Formula & Symmetry & Method & Remark & Mean atomic volume [Å^3/atom] \\
\hline
ordered Si0.375Ge0.625 & R3m & MACE-MPA-0 (machine-learned potential) & - & 22 \\
La5Cd2Sn & I4/mcm & r2SCAN meta-GGA & - & 32 \\
LaFeGa5 & P4/mmm & DFT (PBEsol) & not the ground state; doubtful & 18 \\
Hf6CuAuAl4 & I4/mmm & DFT (PBEsol) & - & 18 \\